{"compound": "MgCd2ZnO4", "space_group": "P3m1", "system": "+1.2% biaxial strain in the (10-10) plane", "method": "PBE", "volume [Å³/atom]": 14.9}
{"compound": "AlBNAs", "space_group": "P-6m2", "system": "at 3 GPa", "method": "PET-OMAD-S+D3(BJ) (machine-learned potential)", "remark": "without LO-TO splitting", "top optical phonon [cm-1]": 958}
{"compound": "PtSn4", "space_group": "Ccce", "system": "+2% biaxial strain in the (001) plane", "method": "MACE-MPA-0 (machine-learned potential)", "energy relative to the unstrained cell [meV/atom]": 5.915, "mean in-plane stress, positive in tension [GPa]": 1.862}
{"compound": "NbWTe4", "space_group": "Cm", "method": "PBE", "density of states within about 0.2 eV of the Fermi level [states/eV per atom]": 0.525}
{"compound": "ordered Mg0.5Zn0.5Se", "space_group": "R3m, rhombohedral", "method": "PBE", "theoretical band gap [eV]": 1.56}
{"compound": "Fe2Au3Ni3", "space_group": "Pmmm", "method": "PBE", "theoretical band gap [eV]": 0.00}
{"compound": "14H-SiC", "space_group": "P3m1", "experiment": "SiC (phase not stated): electron mass = 0.6 m_e", "method": "PBE", "mean electron mass [m_e]": 0.47}
{"compound": "PbVO3", "space_group": "P4mm, tetragonal", "system": "ferromagnetic (100) planes stacked antiferromagnetically", "method": "PBE", "largest spin moment on one atom [μB]": 1.039}
{"compound": "TlYS2", "space_group": "R-3m", "method": "SevenNet-l3i5 (machine-learned potential)", "volume [Å³/atom]": 26.7}
{"compound": "silica", "space_group": "Fd-3m, cubic", "method": "PBE", "remark": "doubtful", "hole mass (harmonic mean over directions) [m_e]": 1.555}
{"compound": "Mg2Zn2SSe3", "space_group": "P3m1, trigonal", "system": "+1% (0001) biaxial strain, out-of-plane dimension fixed", "method": "PBEsol", "lowest optical phonon at the zone centre (negative if imaginary) [cm⁻¹]": 39.51, "mean electronic relative permittivity": 5.722, "long-wavelength refractive index (mean over directions)": 2.392}
{"compound": "Mn2CoNiSb2", "space_group": "R3m, rhombohedral", "system": "+1.6% biaxial strain parallel to (11-20)", "method": "PBE", "strain normal to the (11-20) plane [%]": -1.363}
{"compound": "SiCO4", "space_group": "P21", "method": "HSE06@PBE", "theoretical band gap [eV]": 8.47}
{"compound": "Sc2AlGa3N6", "space_group": "P2/m, monoclinic", "method": "r2SCAN", "mean distance from the Ga site to its 6 nearest neighbours [Å]": 2.150}
{"compound": "BaPbZr2O6", "space_group": "Pmm2", "system": "+1.6% uniaxial strain along [001]", "method": "PBE", "energy relative to the unstrained cell [meV/atom]": 1.507, "uniaxial stress, positive in tension [GPa]": 1.766}
{"compound": "WTiO4", "space_group": "I-4m2, tetragonal", "system": "under 5 GPa", "method": "LDA", "density of states within about 0.2 eV of the Fermi level [states/eV per atom]": 0.279}
{"compound": "1T-titanium diselenide", "method": "r2SCAN+rVV10", "density of states within about 0.2 eV of the Fermi level [states/eV per atom]": 0.192, "mean Fermi velocity [10⁵ m/s]": 3.395}
{"compound": "ilmenite-type MnGeO3", "space_group": "R-3", "system": "-3.6% uniaxial strain along [0001]", "method": "LDA", "net moment [μB/atom]": 0.00}
{"compound": "NaAlGe", "space_group": "P4/nmm, tetragonal", "method": "SevenNet-l3i5 (machine-learned potential)", "energy of formation [eV/atom]": -0.21}
{"compound": "Ta2NbN3", "space_group": "P-62m, hexagonal", "method": "MACE-MPA-0 (machine-learned potential)", "volume [Å³/atom]": 11.2}
{"compound": "MoReS4", "system": "2D sheet, +2.4% equibiaxial in-plane strain", "method": "WC", "density of states within about 0.2 eV of the Fermi level [states/eV per atom]": 0.542}
{"compound": "Pb2Fe3O5", "space_group": "P2/m, monoclinic", "method": "PBE+U", "volume [Å³/atom]": 15.0}
{"compound": "MnRhAg2", "space_group": "Fm-3m, cubic", "system": "under 3 GPa", "method": "LDA (VWN)", "density of states within about 0.2 eV of the Fermi level [states/eV per atom]": 0.458, "mean Fermi velocity [10⁵ m/s]": 4.386, "spin polarisation near the Fermi level [%]": -29.38, "largest spin moment on one atom [μB]": 3.998}
{"compound": "Ti2PtPdSi4", "space_group": "Pm, monoclinic", "method": "PBE", "energy of formation [eV/atom]": -0.49}
{"compound": "ordered Zr0.75Hf0.25O2", "space_group": "Amm2, orthorhombic", "method": "r2SCAN", "theoretical band gap [eV]": 4.68}
{"compound": "Ge2SbPTe5", "space_group": "P3m1, trigonal", "method": "LDA", "volume [Å³/atom]": 26.2}
{"compound": "2H-AlCuO2", "space_group": "P63/mmc, hexagonal", "system": "under 3 GPa", "method": "PBE", "theoretical smallest direct gap [eV]": 2.589}
{"compound": "SnPtS4", "space_group": "P3m1, trigonal", "system": "under uniaxial strain of -1.6% in the [11-20] direction", "method": "r2SCAN", "theoretical band gap [eV]": 0.94}
{"compound": "LiCuH2", "space_group": "P4/mmm, tetragonal", "method": "MACE-MPA-0 (machine-learned potential)", "volume [Å³/atom]": 7.4}
{"compound": "FeNiTe2", "space_group": "P-3m1", "system": "-1.5% biaxial strain in the (10-10) plane", "method": "PBEsol", "volume [Å³/atom]": 16.8}
{"compound": "InGaAsSb", "space_group": "P2221", "method": "PBE", "remark": "without LO-TO splitting", "top optical phonon [cm-1]": 210}
{"compound": "RuPtNi2Ge4", "space_group": "Pm", "system": "-1.2% biaxial strain in the (001) plane", "method": "r2SCAN", "density of states within about 0.2 eV of the Fermi level [states/eV per atom]": 0.277}